Simulation summary

Within HSE06, a (100) slab of ordered Zr<sub>0.5</sub>Ti<sub>0.5</sub>Sb (P2<sub>1</sub>) (film thickness 11.0 Å) is found to have a calculated band gap E<sub>g</sub> of 0.0 eV. The point defect Bi<sub>Sn</sub> (site 1 of 2) in magnesium lead tin telluride (MgPbSn<sub>2</sub>Te<sub>4</sub>) (P2/m) (1 of 8 replaced) was studied in r2SCAN (remark: doubtful: the k-mesh, or the interpolation on it, may be too coarse), where its average distance from the impurity site to the 6 nearest atoms equals 3.250 Å. Within HSE06, a (100) slab of LiNaO<sub>4</sub>Se (I-4) (film thickness 13.2 Å) is found to have an E<sub>vac</sub> − E<sub>VBM</sub> of 8.7 eV. Within r2SCAN, a (100) slab of ordered CdS<sub>0.8</sub>Te<sub>0.2</sub> (I-4m2) (film thickness 6.3 Å) is found to have an E<sub>vac</sub> − E<sub>VBM</sub> of 5.4 eV. Within r2SCAN, a neutral Hf vacancy (8-fold site) in Hf3Ru4Fe (P4/mmm) (32-atom cell) (remark: doubtful) is found to have a net magnetic moment of the simulation cell (spin only) of 17.66 Bohr magnetons. As<sub>3</sub>Ga<sub>6</sub>P<sub>2</sub>Sb (Pmm2) was studied in HSE06 (remark: doubtful: it includes the strain energy of another functional's geometry), where its formation energy from the elements equals -0.4 eV per atom. Ba<sub>6</sub>PtAu<sub>2</sub>Zn intermetallic (R3) was studied in SOGGA, where its density of states within about 0.4 eV of the Fermi energy equals 0.791 states/eV per atom. Within PBEsol, VCd<sub>3</sub>Ga<sub>3</sub> intermetallic (R-3m) is found to have a formation energy from the elements of 0.0 eV per atom. The neutral point defect O<sub>i</sub> in Mg<sub>2</sub>RhIn<sub>3</sub> intermetallic (Pmma) (24-atom cell, μ<sub>i</sub> = μ<sub>i</sub>(pure element)) was studied in r2SCAN+D3(BJ)-ATM (remark: doubtful: it includes the strain energy of another functional's geometry), where its energy of formation equals -1.8 eV. Neutral V_{O} (site 5 of 6) in a sheet of HBiSe2O6 (supercell of 30 atoms) was studied in HSE06 (remark: doubtful), where its E<sub>vac</sub> − E<sub>VBM</sub> equals 5.5 eV. The (0001) surface of Pd2Sn3 (P63/mmc) (19.5 Å film) was studied in WC, where its E<sub>vac</sub> − E<sub>F</sub> equals 4.1 eV. A (11-20) slab of Cd<sub>3</sub>STe<sub>2</sub> (P3m1) (film thickness 11.1 Å) was studied in r2SCAN+D3(BJ)-ATM, where its E<sub>surf</sub> equals 0.3 J m-2.